First-principles data

Task: estimate the r²SCAN result for Cr3Si-type Nb3Rh (r2SCAN-optimized geometry).
Answer: Fermi velocity averaged over the Fermi surface 4.49 ×10⁵ m/s

Q: What does r²SCAN give for Zr2Ga (space group #140) (r2SCAN-optimized geometry)?
A: The Fermi velocity averaged over the Fermi surface is 4.16 ×10⁵ m/s.

Task: estimate the r²SCAN + SOC result for Zr2CuSi4 (space group #63) (DFT-r2SCAN optimised structure, c0 < a0 < b0).
Answer: Fermi velocity averaged over the Fermi surface 5.50 ×10⁵ m/s

Q: What does r²SCAN give for LaZnSn (space group #194) (r2SCAN-optimized geometry)?
A: The Fermi velocity averaged over the Fermi surface is 4.21 ×10⁵ m/s.

Q: What does LAK give for Y4Rh9Si5 (space group R-3m) (r2SCAN structure)?
A: The Fermi velocity averaged over the Fermi surface is 4.42 ×10⁵ m/s.

Q: What does LAK give for Ca5Ge3 (space group #140) (r2SCAN-optimized geometry) (remark: the structure isn't fully relaxed; its Fermi surface is small, so slight doping could change this greatly)?
A: The Fermi velocity averaged over the Fermi surface is 2.36 ×10⁵ m/s.

Task: estimate the LAK result for LiNi2Sn (space group Fm-3m) (r2SCAN structure) (remark: the lattice has imaginary phonons at 295 K in one or more functionals).
Answer: Fermi velocity averaged over the Fermi surface 6.05 ×10⁵ m/s

Task: estimate the GGA-PBEsol result for pyrite-type rhodium ditelluride (r2SCAN-optimized geometry).
Answer: Fermi velocity averaged over the Fermi surface 4.60 ×10⁵ m/s

Task: estimate the LAK result for HfIr3B4 (space group #176) (r2SCAN-optimized geometry).
Answer: Fermi velocity averaged over the Fermi surface 3.70 ×10⁵ m/s

Q: What does r²SCAN give for Pt5CdAs (space group #123) (r2SCAN-optimized geometry)?
A: The Fermi velocity averaged over the Fermi surface is 6.24 ×10⁵ m/s.

Q: What does GGA-PBEsol give for LiPt (space group #187) (r2SCAN-optimized geometry)?
A: The Fermi velocity averaged over the Fermi surface is 9.23 ×10⁵ m/s.

Task: estimate the r²SCAN + SOC result for Zr3Al4C6 (space group #166) (r2SCAN-optimized geometry).
Answer: Fermi velocity averaged over the Fermi surface 5.13 ×10⁵ m/s

Q: What does r²SCAN give for TiP-type hafnium phosphide (space group #194) (r2SCAN-optimized geometry)?
A: The Fermi velocity averaged over the Fermi surface is 5.80 ×10⁵ m/s.

Task: estimate the r²SCAN + SOC result for Hf2Ni2Sn (space group #136) (r2SCAN-optimized geometry).
Answer: Fermi velocity averaged over the Fermi surface 3.21 ×10⁵ m/s

Task: estimate the r²SCAN result for Bi5Cu4S10 (space group #12) (crystal structure from r²SCAN, cell edges b, c, a in order of increasing length).
Answer: Fermi velocity averaged over the Fermi surface 2.42 ×10⁵ m/s

Task: estimate the LAK result for Pd2Al (space group #62) (relaxed using the r2SCAN functional, b the shortest axis and c the longest).
Answer: Fermi velocity averaged over the Fermi surface 6.81 ×10⁵ m/s